PBEsol ΔSCF on r²SCAN+rVV10 geometries predicts that a surface Mo atom (bonded to 10 Mo, and to Cl and Hf of the adsorbate; 1.1 Å below the adsorbate-free surface's top heavy atom) beside the adsorbed product of the step HfCl4 → HfCl3* + Cl* on Mo(110) surface with a 1/2 ML (2×1) oxygen overlayer in threefold sites (θ = 0.89 nm⁻²) (remark: its lab check passed, but had no case like this; the product may have lower forms) has a core-level Mo 3d5/2 binding energy (from the Fermi level, calibrated to one measured line) of 227.73 eV and a core-level Mo 3d5/2 binding-energy shift (relative to the substrate's own line) of -0.16 eV.